| formula | space group | case | method | remark | result |
|---|---|---|---|---|---|
| MoWGe2 | P21 | - | DFT-LDA | - | DOS near EF (about ±0.2 eV) 0.656 states/eV per atom |
| ordered Si0.5Ge0.5 | P-6m2 | +2% strain along the [11-20] axis, no transverse cell relaxation | GGA-PBEsol | - | min. optical phonon freq. at Γ (imag. as negative) 64.00 cm-1 |
| Li2CoTiO4 | P2/m | - | GGA-PBEsol | - | volume per atom 8.5 Å³ per atom |
| Au2In | Amm2 | - | vdW-DF | - | DOS near EF (about ±0.2 eV) 0.307 states/eV per atom |
| ordered NbAs0.5P0.5 | Cm | -2% [100] uniaxial strain | GGA-PBE | - | longest Nb–neighbour distance in the first coordination sphere 2.646 Å; avg. transverse strain εT 0.555 % |
| Pb3Zr2TiO9 | Amm2 | -4.5% biaxial strain in (100), no Poisson relaxation | r2SCAN0 | doubtful: the step to a band edge, which was taken from another method's bands, may not hold here | theoretical band gap 5.00 eV |
| ordered HfS1.5Se0.5 | - | ultrathin sheet, +3% in-plane uniaxial strain perpendicular to the shortest lattice vector | GGA-PBE | - | electron affinity (EA) 5.02 eV |
| Ca3CSe | Pm-3m | - | PBEsol+D3(BJ) | doubtful | isotropic shear modulus μ (Hill approximation) 41.78 GPa; Young's modulus E in the Hill approximation 98.44 GPa; second-order elastic constant C11 123.6 GPa; second-order elastic constant C12 14.65 GPa; second-order elastic constant C44 34.95 GPa; Poisson's ratio (Voigt–Reuss–Hill average) 0.178 |
| Hg3Zn | Fm-3m | - | GGA-PBEsol | - | formation energy 0.11 eV per atom |
| Ti2PSn | P63/mmc | - | PET-OMat-S (machine-learned potential) | - | min. optical phonon freq. at Γ (imag. as negative) 74.13 cm-1 |
| Pb3SnTi2O9 | Pmm2 | - | GGA-PBE | - | formation energy -2.02 eV per atom |
| ordered Ga0.5Al0.5N | R3m | biaxial ε∥ = +3%, (11-20) plane | PET-MAD-S 1.6 (machine-learned potential) | - | min. optical phonon freq. at Γ (imag. as negative) 186.5 cm-1 |